When GaMgZn2 (space group Pmma, orthorhombic) (-2% uniaxial strain along [001]) is calculated with MACE-MPA-0 (machine-learned potential), the energy relative to the unstrained cell is 1.013 meV/atom and the uniaxial stress, positive in tension is -0.928 GPa.
When O2Si (space group Cc, monoclinic) (+3% shear strain between [010] and [001]) is calculated with non-SCC DFTB (tight binding) (remark: doubtful: this method may have relaxed the cell to another structure than the given one), the energy relative to the unstrained cell is -0.895 meV/atom and the shear stress is 0.761 GPa.